Computed values

m-HfO2, carbon interstitial, N↑ − N↓ equivalent to 0 μB at q = 0 and 1 μB at q = -1, higher-lying local minimum at q = -1
functional: HISS
remark: a lower electronic state was found; one charge is never the lowest (negative U); such values missed their lab check
vertical photoionization energy for electron emission from charge state -1: 3.59 eV